DFT results

r²SCAN+rVV10 predicts that BaTbAgTe3 (space group Cmcm) (at 300 K) has a median speed (heat carriers along the worst direction) of 1.4 km/s and a median lifetime (heat carriers along the worst direction) of 28 ps.

HSE06 with spin–orbit coupling predicts that electrons as charge carriers in orthorhombic CuGeIrS$_4$ (space group #74) has a Seebeck coefficient at 600 K (doping 1e+18 per cm³) of -504 μV/K, a Seebeck coefficient at 600 K (doping 1e+19 per cm³) of -310 μV/K, a Seebeck coefficient at 600 K (doping 1e+20 per cm³) of -142 μV/K and a Seebeck coefficient at 600 K (doping 1e+21 per cm³) of -51 μV/K.

r2SCAN meta-GGA predicts that orthorhombic Sc$_5$Pd$_4$Si$_6$ (space group #71) has a thermal expansion at 300 K (a) of 10.4 ppm/K, a thermal expansion at 300 K (b) of 7.7 ppm/K and a thermal expansion at 300 K (c) of 12.7 ppm/K.

HSE06 with spin–orbit coupling predicts that electrons as charge carriers in cubic ordered ZnTe$_{0.25}$Se$_{0.75}$ (space group #215) has a Seebeck coefficient at 300 K (doping 1e+18 per cm³) of -246 μV/K, a Seebeck coefficient at 300 K (doping 1e+19 per cm³) of -89 μV/K and a Seebeck coefficient at 300 K (doping 1e+20 per cm³) of -24 μV/K.

HSE06 with spin–orbit coupling predicts that p-type conduction in monoclinic Ca$_2$(BO$_3$)Cl (space group #14) (remark: The holes are so heavy that they may hop rather than move in bands, which the calculation assumes) has a Seebeck coefficient at 300 K (doping 1e+18 per cm³) of 722 μV/K, a Seebeck coefficient at 300 K (doping 1e+19 per cm³) of 524 μV/K, a Seebeck coefficient at 300 K (doping 1e+20 per cm³) of 327 μV/K and a Seebeck coefficient at 300 K (doping 1e+21 per cm³) of 141 μV/K.

r2SCAN meta-GGA gives rhombohedral LiTaTeO$_6$ (space group #146) (T/K = 300) a lattice thermal conductivity within one 100 nm grain (a) of 8.1 W/(m K), a lattice thermal conductivity within one 100 nm grain (b) of 8.1 W/(m K) and a lattice thermal conductivity within one 100 nm grain (c) of 10 W/(m K).

HSE06 with spin–orbit coupling gives electrons as charge carriers in rhombohedral PtTi$_3$S$_8$ (space group #166) a highest power factor over relaxation time (300 K) of 20 ×10¹⁰ W/(m K² s), a highest power factor over relaxation time (600 K) of 56 ×10¹⁰ W/(m K² s) and a highest power factor over relaxation time (900 K) of 87 ×10¹⁰ W/(m K² s).

r2SCAN meta-GGA gives defect wurtzite C$_2$HN$_3$ a rms displacement at 298 K (N, a) of 0.052 Å, a rms displacement at 298 K (N, b) of 0.050 Å and a rms displacement at 298 K (N, c) of 0.048 Å.

r2SCAN meta-GGA predicts that Ba3SrO4 (space group Cmmm) has a vibrational free energy (50 K) of 31 meV/atom, a vibrational free energy (100 K) of 27 meV/atom, a vibrational free energy (200 K) of 7 meV/atom, a vibrational free energy (298 K) of -24 meV/atom, a vibrational free energy (600 K) of -161 meV/atom and a vibrational free energy (1000 K) of -402 meV/atom.

r2SCAN meta-GGA gives tetragonal SrTe$_3$O$_8$ (space group #84) a nearest neighbours (Te–O) of 1.93 Å and a nearest neighbours (Sr–O) of 2.53 Å.

r²SCAN with spin–orbit coupling gives monoclinic Ag$_2$HgSiTeS$_3$ (space group #8) (remark: The undoped crystal's own electrons and holes change the coefficient by 10 μV/K or more up to 10¹⁸ per cm³ at 600 K and up to 10¹⁹ at 900 K, and the second set's often at heavier doping and lower temperature too. Those values, of which some even have their sign reversed, hang on the gap, and on giving electrons and holes the same relaxation time. r2SCAN usually makes a gap too narrow. HSE06 gives these bands a gap of 1.09 eV) a undoped Seebeck coefficient (third, 300 K) of -602 μV/K, a undoped Seebeck coefficient (third, 600 K) of -317 μV/K and a undoped Seebeck coefficient (third, 900 K) of -222 μV/K.

r²SCAN+rVV10 gives cubic Ag$_3$TiSe$_4$ (space group #215) a nearest neighbours (Ti–Se) of 2.44 Å and a nearest neighbours (Ag–Se) of 2.60 Å.

r2SCAN meta-GGA predicts that monoclinic SbP$_5$ (space group #8) (remark: signs depend on the cell's orientation) has a second-harmonic coefficient (d33) of -559 pm/V, a second-harmonic coefficient (d11) of 142 pm/V, a second-harmonic coefficient (d13) of 140 pm/V, a second-harmonic coefficient (d31) of -72.6 pm/V, a second-harmonic coefficient (d12) of -27.5 pm/V and a second-harmonic coefficient (d32) of -25.8 pm/V.

r2SCAN meta-GGA gives monoclinic SrAg$_2$GeSe$_2$S$_2$ (space group #5) a mean on site force constant (Ag) of 52 N/m, a mean on site force constant (Sr) of 41 N/m, a mean on site force constant (Ge) of 237 N/m, a mean on site force constant (Se) of 110 N/m and a mean on site force constant (S) of 117 N/m.

r²SCAN+U predicts that trigonal ZnMnIrO$_6$ (space group #163) (T/K = 300) has a lattice thermal conductivity of 8.7 W/(m K), an isotopically pure lattice thermal conductivity of 8.7 W/(m K), a lattice thermal conductivity in 100 nm grains of 5.2 W/(m K), a lattice thermal diffusivity of 3.0 mm²/s, an isochoric heat capacity of 2.91 MJ/(m³ K) and a heat capacity weighted anharmonic linewidth percent of frequency of 1.5.

r2SCAN meta-GGA gives NaYTiO4 (space group Pbcm) an energy above hull of 21 meV/atom, a cohesive energy of 6.29 eV/atom and a density of 4.27 g/cm³.

r2SCAN meta-GGA gives hexagonal yttrium scandate (space group #185) (T/K = 600) a lattice thermal conductivity (a) of 5.9 W/(m K), a lattice thermal conductivity (b) of 5.9 W/(m K) and a lattice thermal conductivity (c) of 5.5 W/(m K).

r²SCAN with spin–orbit coupling predicts that p-type conduction in tetragonal YBi$_2$O$_4$Cl (space group #123) has a Seebeck coefficient at 900 K (doping 1e+18 per cm³) of 755 μV/K, a Seebeck coefficient at 900 K (doping 1e+19 per cm³) of 557 μV/K, a Seebeck coefficient at 900 K (doping 1e+20 per cm³) of 361 μV/K and a Seebeck coefficient at 900 K (doping 1e+21 per cm³) of 182 μV/K.

r²SCAN+U predicts that triclinic Cu$_2$FeAsO$_6$ (space group #1) (T/K = 600) has a lattice thermal conductivity of 3.3 W/(m K), an isotopically pure lattice thermal conductivity of 3.3 W/(m K), a lattice thermal conductivity in 100 nm grains of 2.8 W/(m K), a lattice thermal diffusivity of 0.84 mm²/s, an isochoric heat capacity of 3.91 MJ/(m³ K) and a heat capacity weighted anharmonic linewidth percent of frequency of 5.3.

r²SCAN+U predicts that hexagonal BaMn(CO$_3$)F$_2$ (space group #176) has a rms displacement at 298 K (O, c) of 0.131 Å, a rms displacement at 298 K (O, perpendicular to c) of 0.102 Å, a rms displacement at 298 K (F, c) of 0.101 Å and a rms displacement at 298 K (F, perpendicular to c) of 0.142 Å.

r2SCAN meta-GGA predicts that orthorhombic Pd$_3$B (space group #62) has a superconducting temperature at other mu star (0.10) of 0.00 K and a superconducting temperature at other mu star (0.16) of 0.00 K.

HSE06 with spin–orbit coupling gives electrons as charge carriers in monoclinic silver diphosphide (space group #14) a highest power factor over relaxation time (300 K) of 13 ×10¹⁰ W/(m K² s), a highest power factor over relaxation time (600 K) of 39 ×10¹⁰ W/(m K² s) and a highest power factor over relaxation time (900 K) of 68 ×10¹⁰ W/(m K² s).

r²SCAN+rVV10 gives monoclinic hafnium triselenide (space group #11) (T/K = 300) a cubic forces at classical thermal displacements percent of harmonic of 17, a four phonon percent of heat carrying phonons scattering of 11 and a tunnelling percent of conductivity of 2.

HSE06 hybrid DFT predicts that cristobalite-type boron arsenate has an electronic permittivity of 2.76, a refractive index of 1.66, a birefringence of 0.011, a reflectance below the gap of 0.062 and an electronic polarisability of 6.06 Å³ per formula unit. When BAsO4 (I-4) is measured, the refractive index is 1.68 (tetragonal, at 589 nm).